At the HISS level, Si_Hf defect near the interface between amorphous HfO2 and the amorphous In3GaZn2O8 beneath it (6-coordinated site (all O) in amorphous In3GaZn2O8, 0.2 Å away from interface 1) (remark: one site in one model; a metastable level in HSE06; involves a charge at which the stack's own anions bond to each other; not converged with the cell's size; the same calculation in HSE06 missed its lab check) shows a transition level above valence band of amorphous In3GaZn2O8 (+2/+1) of 1.98 eV.
According to PBEsol, aluminium arsenide (space group F-43m, cubic) (relaxed [111] tensile loading at a fixed hydrostatic pressure of 8 GPa, with the pressurized crystal as the stress and strain reference) (remark: not checked against measurements) has an ideal tensile strength (first peak of the true stress) of 23.8 GPa and an engineering tensile strain at the peak stress of 25 %.
At the transition-state theory on rev-vdW-DF2//r2SCAN+rVV10 level, the etch step (*N)2(*NH)Si(NH2) + HBr(g) → (*N)2(*NH)SiBr + NH3(g) (HBr replacing NH2) on β-Si3N4(0001) terminated with 6.0 NH2/nm² and 6.0 NH/nm² (surface area of 1.50 nm² per cell) (remark: r2SCAN+rVV10 missed its lab check on barriers; a higher saddle may lie on the way; the saddle covers only a later part of the step) shows a log10 of the rate constant of crossing the barrier in s⁻¹ (from the adsorbed state, 25 °C) of -17.3, a log10 of the rate constant of crossing the barrier in s⁻¹ (from the adsorbed state, 250 °C) of -4.2 and a log10 of the rate constant of crossing the barrier in s⁻¹ (from the adsorbed state, 600 °C) of 2.8.
At the PBE0-D3(BJ) on r2SCAN+rVV10 geometries level, the reaction Si-N + H2 → Si-H + H-N of one molecule with one Si-N bond in amorphous hydrogenated silicon carbonitride (a-SiCN:H) containing 21 at.% hydrogen (Si46N32C26H28 model) (lowest of all such bonds tested) (remark: the same calculation in r2SCAN+rVV10 missed its lab check on reaction energies; the glass is a bond-switching model; this glass's gap and easiest reactions may be those of defects) shows a reaction energy (from the free gas and the empty glass, negative if favourable) of -1.03 eV.
At the RPBE on rescaled r2SCAN geometries level, a free-standing 0.69 nm thick (100) film of Al2Sc (space group Fd-3m) (7 atomic layers, both faces Al-terminated) (remark: the relaxation wasn't fully converged; functionals differ widely on its moments) shows a density of states at the Fermi level of 0.785 states/(eV atom).
At the PBEsol ΔSCF on r2SCAN+rVV10 geometries level, a C atom (in C12H15HfO; bonded to 3 C and Hf; one of 2 alike) of the adsorbed product of the step O-Hf(MeCp)2(OMe)* + H2O → O-Hf(MeCp)2(OH)* + MeOH (earlier: Hf(MeCp)2Me(OMe) binds at O-H and loses Me as CH4) on hydroxylated (-111) face of monoclinic-phase HfO2 bearing 2.3 terminal and 2.3 bridging OH groups per square nanometer (adsorption density 0.76 nm⁻²) (remark: not checked against measurements; the product may have lower forms) shows a core-level C 1s binding-energy shift (relative to C bonded to 3 C and Hf in gaseous Hf(MeCp)2Me(OMe)) of -0.17 eV.
At the r2SCAN level, Sc/W co-substituted HfO2 (monoclinic, P21/c) with cation fractions of 12.5% and 6.25%, respectively (zero external stress, random alloy modelled by one Hf26Sc4W2O64 SQS) (remark: not checked against measurements) shows a shortest edge of the pseudocubic cell of 5.097 Å, a middle edge of the pseudocubic cell of 5.165 Å and a longest edge of the pseudocubic cell of 5.278 Å.
At the ωB97X-D3(BJ) level, the Hf(CH3O)3(OH)···H2O precursor complex on the gas-phase protolysis pathway to Hf(CH3O)2(OH)2 + CH3OH (spin-zero state) shows a Hf-O distance (bond that the reaction breaks) of 1.99 Å, a Hf-O Mayer bond order (bond that the reaction breaks) of 0.88, a H-O distance (bond that the reaction breaks) of 0.97 Å, a H-O Mayer bond order (bond that the reaction breaks) of 0.94, a Hf-O distance (bond that the reaction forms) of 2.41 Å and a Hf-O Mayer bond order (bond that the reaction forms) of 0.32.
According to LC-ωPBE-D3(BJ)/SMD//B3LYP-D4 with no outer waters, the aqueous conversion of [Bi(C6H6O7)(H2O)5]⁺ (distorted dodecahedral, singlet, ligand bound by 1 alcohol OH and 2 carboxyl O, protonated at carboxyl O and coordinated alcohol O) to [Bi(C6H6O7)(H2O)4]⁺ (pentagonal bipyramidal, singlet, ligand bound by 1 alcohol OH and 2 carboxyl O, protonated at carboxyl O and coordinated alcohol O) (balanced by liquid water; ligand, in any protonation state: citrate) (remark: not checked against measurements) has a standard Gibbs energy change at 25 °C of -3.9 kJ/mol.
At the HSE06 level, Ga-site Ru in wurtzite gallium mononitride (charge +2, spin 1/2, about Cs symmetry, nucleus: Ga with 4 N at 1.92 to 2.05 Å, 3.24 Å from the atom with the most spin, mean of 2 alike) shows a quadrupole coupling eQVzz/h of ⁶⁹Ga of 32.4 MHz, a field-gradient asymmetry η of 0.11, a net spin on the atom (in its Voronoi cell) of 0.011 electrons, a net s spin on the atom (in its PAW sphere) of 0.002 electrons, a net p spin on the atom (in its PAW sphere) of 0.010 electrons and a net d spin on the atom (in its PAW sphere) of 0.002 electrons.
According to LDA, rock salt AlN with Mg on 25% of the cation sites and W on 8.33% of the cation sites (stress-free, one quasi-random Al32Mg12W4N48 cell) (remark: the same calculation in r2SCAN+rVV10 missed its lab check) has an energy relative to the wurtzite phase of -29.5 meV per formula unit.
At the optB88-vdW//rev-vdW-DF2 level, the step SiCl* + H* → HCl* + Si* on the (211) facet of Rh (remark: the same calculation in rev-vdW-DF2 missed its lab check; a lower path, on which other bonds change too, may exist; the path's real top is probably higher; probably too high; only an estimate, as no saddle converged; a reactant or product has no intact minimum) shows an activation barrier from the separately adsorbed reactants of 2.75 eV.
According to HSE06, O-vacancy defect in an a-In-Zn-O film composition of In:Zn = 1:1 (atomic) (N = 162 atoms, sample 3, E_F − E_CBM = 0, with respect to ½O2) (remark: a learned potential made the glass; not checked against measurements) has a formation energy at the most stable site (charge 0) of 2.26 eV.
At the RPBE + harmonic transition-state theory on rescaled r2SCAN geometries and vibrations level, diffusion of interstitial Ar in AlIr (space group Pm-3m, cubic) (exposed to argon at 1 bar, assuming the solute remains dilute and no compound precipitates) (remark: not checked against measurements; the real crystal is probably full of vacancies, unlike this ideal one; the small cell strains the interstitial, raising its energy; the small cell strains the saddle, raising its energy) shows a log10 of the permeability in atoms/(m s) (100 °C) of -182.5, a log10 of the permeability in atoms/(m s) (400 °C) of -94.3 and a log10 of the permeability in atoms/(m s) (800 °C) of -53.4.
At the harmonic transition-state theory on r2SCAN+rVV10//rev-vdW-DF2 level, I transfer from adsorbed SiI2OCH(CH3)2 to the Si/Ti-terminated C54-TiSi2(131) surface (unit cell with a < b < c) to give SiIOCH(CH3)2* and I* (remark: the same calculation in rev-vdW-DF2 missed its lab check on barriers) shows a log10 of the forward rate constant in s⁻¹ (200 °C) of 12.2, a log10 of the forward rate constant in s⁻¹ (300 °C) of 12.2, a log10 of the forward rate constant in s⁻¹ (400 °C) of 12.2 and a log10 of the backward rate constant in s⁻¹ (300 °C, per site at unit coverages) of 0.5.
At the dielectric-dependent r2SCAN hybrid on r2SCAN geometries level, magnesium on the silicon site at the undissociated screw dislocation in elemental silicon (space group Fd-3m, cubic) (Burgers vector 1/2⟨110⟩, line along ⟨110⟩, core structure: glide set, reconstructed with a double period, one defect per 15.4 Å of line) (remark: the same calculation in r2SCAN missed its lab check) shows a binding energy to the dislocation (positive if they attract, Fermi level at mid-gap, charge 0 at the core and -1 in the bulk) of 1.30 eV.
According to ωB97M-V//r2SCAN+rVV10, the reaction Zr* + 4 F* + 2 SiH4(g) → Zr vacancy + ZrH2F2(g) + 2 SiH3F(g) at a top Zr atom (originally bonded to 6 F; already out on the surface, 6.4 Å from its lattice site) on fluorinated monoclinic ZrO2(-111), with 18.0 F per nm² (in a rebuilt form of the surface, 1.33 nm² cell) (remark: r2SCAN+rVV10 missed its lab check on which materials etch; the surface has many rebuilt forms, and lower ones may exist; the surface is metastable, as it has a lower form) has an overall reaction energy per atom removed of 4.69 eV.
At the r2SCAN+rVV10//rev-vdW-DF2 level, the elementary step SiH3F* → SiH2F* + H* on the Si-terminated (210) surface of HfSi (cell with b < c < a) (remark: not checked against measurements) shows a reaction energy (each species adsorbed separately) of 0.17 eV.
At the r2SCAN+rVV10//rev-vdW-DF2 level, SiH3 adsorbed on Co/Si-terminated CoSi(100) precovered with 1.9 (EtCp) per nm² (in-plane cell area 1.56 nm²) (remark: the same calculation in rev-vdW-DF2 missed its lab check on clean surfaces; the slab's lower magnetic state isn't used) shows a formation energy (against SiH4(g) and H2(g)) of -1.52 eV.
At the LAK on r2SCAN geometries level, a Zn atom (with a share of the trapped electrons; neighbours O at 1.96 and 1.98 Å; H at 2.00 Å; nearest metal Ga at 2.47 Å; 1.53 Å from the defect) at an O vacancy holding one H (charge -1; as H on metal; the missing O was bonded to 1 In, 1 Ga and 1 Zn; nearest metals Zn at 1.5 Å, Ga at 1.8 Å, In at 2.0 Å, Ga at 2.7 Å and Zn at 3.5 Å) in a-In–Ga–Zn–O with cation ratio In:Ga:Zn = 2:1:1 (remark: such values missed their lab check; a learned potential made the glass; the structure isn't a minimum in HSE06; it may ionize in a larger cell; metals trap two of the electrons, and in HSE06 such forms are almost never as stable as charge +1) shows a quadrupole coupling C_Q of ⁶⁷Zn of 43.4 MHz and a field-gradient asymmetry η of 0.38.
According to rev-vdW-DF2, Se-site Br in free-standing InSe single layer (remark: such values missed their lab check) has a transition level above valence band (+1/-1) of 1.43 eV, a transition level below conduction band (+1/-1) of 0.03 eV and a transition level relative to the vacuum level (+1/-1) of -4.72 eV.
According to PBEsol, Ge diffusion along the Rh(111)/Al-terminated α-Al2O3(0001) coincidence interface (lattices matched 3:1 by surface cells, in-plane rotation 30°, Al2O3 lattice strained to fit by -2.2% and -2.2%) (remark: the same calculation in r2SCAN missed its lab check; an idealized interface; the cell's two interfaces act on each other across the thin layer) has an energy of the substitutional Ge above the most stable state of Ge there of 0.00 eV and an energy of the pair of substitutional Ge and a vacancy on Rh sites above the most stable state of Ge there of 0.81 eV.
At the RPBE//rev-vdW-DF2 level, the reaction dmap* → CH3N(CH3)CH2C(CH3)O* + H* on Al/Ni-terminated NiAl(110) precovered with 2.4 dmap per nm² (1.64 nm² cell, dmap: 1-dimethylamino-2-propoxide) (remark: the layer rearranges into a higher form than its reference, and a lower one may exist; the layer has a lower arrangement that the search missed) shows an activation barrier from the adsorbed reactant of 1.29 eV.
According to LDA, polar Pca2₁ ZrO2 with anion-site C at 3.12% and charge-compensating O vacancies at 3.12% of the O sites (variable-cell relaxation to zero stress, Zr32C2O60 supercell) (remark: not checked against measurements) has a calculated band gap (counting any defect levels) of 2.16 eV.